Simulation summary

* molybdenum hemicarbide (#60), ζ-Fe2N-type structure, axes a < c < b, in tension along [001], other stresses relaxed: r2SCAN meta-GGA distance between the Mo-C neighbours that the load stretches most (at 0% tensile strain) 2.097 Å, distance between the Mo-C neighbours that the load stretches most (at 1% tensile strain) 2.106 Å, distance between the Mo-C neighbours that the load stretches most (at 2.5% tensile strain) 2.121 Å, distance between the Mo-C neighbours that the load stretches most (at 5% tensile strain) 2.149 Å, distance between the Mo-C neighbours that the load stretches most (at 7.5% tensile strain) 2.180 Å, distance between the Mo-C neighbours that the load stretches most (at 10% tensile strain) 2.214 Å